Simulation summary

At the PBEsol level, a coherent rutile TiO2/GeO2 multilayer with periodic (001) stacking (2 and 2 cation planes in turn, stress-free) (remark: not checked against measurements) shows a formation energy from 0.5 rutile TiO2 and 0.5 rutile GeO2 of 123.2 meV per formula unit.